Computed values

Ru3Ir2Si5 [No. 12]
functional: r2SCAN
average distance from the Ru site to its first coordination shell: 2.619 Å

Ru2Mo2Si3Ge [No. 99], using the Co2Mo2Si3Ge cell parameters
functional: r2SCAN
remark: doubtful: a label or description may not fit the structure that was computed
average distance from the Ru site to its first coordination shell: 2.619 Å

ZrRu3Ge2Si2 [Pm]
functional: PBEsol
average distance from the Ru site to its first coordination shell: 2.547 Å

HfRu3Si4 [Pm]
functional: PBEsol
average distance from the Ru site to its first coordination shell: 2.507 Å